At the HSE06 on r2SCAN geometries level, an O atom (bonded to 1 Ga and 2 Zn; 3.61 Å from the defect) at an O vacancy holding two H (charge +2; as one H on metal and a hydroxyl; the missing O was bonded to 4 Zn; nearest metals Zn at 1.8 Å, Zn at 1.9 Å, Zn at 2.1 Å, Zn at 2.4 Å and Zn at 3.4 Å) in gallium zinc oxide (amorphous, 1 Ga per 2 Zn) (remark: such values missed their lab check; a learned potential made the glass) shows a C_Q(¹⁷O) of 4.82 MHz.
At the r2SCAN meta-GGA level, an O atom (bonded to 3 Ga at 1.87 to 1.91 Å) in amorphous In-Ga-Zn oxide (In:Ga:Zn = 2:3:1) (defect-free, quenched sample 5) (remark: such values missed their lab check; a learned potential made the glass) shows a C_Q(¹⁷O) of 5.80 MHz and an EFG asymmetry parameter η of 0.10.
According to HSE06 on r2SCAN geometries, an O atom (bonded to 4 In at 2.10 to 2.45 Å) in In2O3 in the amorphous phase (undefected host, quenched structure no. 5) (remark: such values missed their lab check; a learned potential made the glass) has a C_Q(¹⁷O) of -3.75 MHz.
According to r2SCAN meta-GGA, an O atom (bonded to 3 In and 1 Zn at 1.97 to 2.30 Å) in indium zinc oxide (amorphous, 5 In per 1 Zn) (undefected host, quenched structure no. 5) (remark: such values missed their lab check; a learned potential made the glass) has a C_Q(¹⁷O) of -2.02 MHz and an EFG asymmetry parameter η of 0.59.
At the LAK on r2SCAN geometries level, an O atom (bonded to 3 Ga; 2.70 Å from the defect) at an O vacancy holding two H (charge 0; as two H on metals; the missing O was bonded to 3 Ga; nearest metals Ga at 1.9 Å, Ga at 2.0 Å, Ga at 2.1 Å, Ga at 3.7 Å and Ga at 3.9 Å) in indium gallium oxide (amorphous, 1 In per 5 Ga) (remark: such values missed their lab check; a learned potential made the glass) shows a C_Q(¹⁷O) of 5.69 MHz.
According to r2SCAN meta-GGA, an O atom (bonded to 3 In and 1 Zn at 2.10 to 2.19 Å) in indium zinc oxide (amorphous, 2 In per 1 Zn) (undefected host, quenched structure no. 3) (remark: such values missed their lab check; a learned potential made the glass) has a C_Q(¹⁷O) of 3.39 MHz and an EFG asymmetry parameter η of 0.42.
At the HSE06 on r2SCAN geometries level, an O atom (bonded to 3 Ga; 2.45 Å from the defect) (the higher in coupling of 2 such) at interstitial H (charge -1; as a hydroxyl; nearest metals Ga at 2.5 Å, Ga at 2.6 Å, Ga at 3.1 Å, Ga at 3.1 Å and Ga at 3.2 Å) in Ga2O3 in the amorphous phase (remark: such values missed their lab check; a learned potential made the glass; metals trap two of the electrons; includes a lasting rearrangement of the glass) shows a C_Q(¹⁷O) of 6.99 MHz.
At the HSE06 on r2SCAN geometries level, an O atom (bonded to 1 In and 2 Ga at 1.87 to 2.22 Å) in indium gallium oxide (amorphous, 1 In per 2 Ga) (undefected host, quenched structure no. 3) (remark: such values missed their lab check; a learned potential made the glass) shows a C_Q(¹⁷O) of 4.33 MHz.
At the r2SCAN meta-GGA level, an O atom (neighbours Ga at 1.90 Å (which has 4 O), Zn at 2.02 Å (4 O), In at 2.10 Å (5 O), Zn at 2.41 Å (5 O); 2.47 Å from the defect) at an O vacancy (charge 0; the missing O was bonded to 1 In, 1 Ga and 2 Zn; nearest metals Zn at 1.6 Å, Zn at 1.7 Å, In at 2.2 Å, Ga at 2.4 Å and Zn at 2.8 Å) in In-Ga-Zn oxide (amorphous, 1:3:6 metal atomic ratio) (remark: such values missed their lab check; a learned potential made the glass) shows a C_Q(¹⁷O) of 4.67 MHz and an EFG asymmetry parameter η of 0.41.
According to LAK on r2SCAN geometries, an O atom (bonded to 3 In and 1 Ga; to 2 In and 1 Ga without the defect; 2.67 Å from the defect) at interstitial H (charge -1; as a hydroxyl; nearest metals Ga at 2.5 Å, In at 2.5 Å, In at 2.9 Å, In at 2.9 Å and Ga at 2.9 Å) in indium gallium oxide (amorphous, 2 In per 1 Ga) (remark: such values missed their lab check; a learned potential made the glass; metals trap two of the electrons, and in HSE06 such forms are almost never as stable as charge +1; includes a lasting rearrangement of the glass) has a C_Q(¹⁷O) of -1.50 MHz.
According to r2SCAN meta-GGA, an O atom (bonded to 3 In and 1 Zn at 2.02 to 2.23 Å) in In-Ga-Zn oxide (amorphous, 2:1:3 metal atomic ratio) (undefected host, quenched structure no. 7) (remark: such values missed their lab check; a learned potential made the glass) has a C_Q(¹⁷O) of 2.13 MHz and an EFG asymmetry parameter η of 0.78.
At the LAK on r2SCAN geometries level, an O atom (bonded to 1 In and 2 Ga; 2.95 Å from the defect) at an O vacancy (charge 0; the missing O was bonded to 2 In and 1 Ga; nearest metals In at 1.4 Å, Ga at 1.8 Å, In at 2.9 Å, In at 3.3 Å and Zn at 3.5 Å) in In-Ga-Zn oxide (amorphous, 3:1:1 metal atomic ratio) (remark: such values missed their lab check; a learned potential made the glass; includes a lasting rearrangement of the glass; the sign means little, as η is near 1) shows a C_Q(¹⁷O) of -2.72 MHz.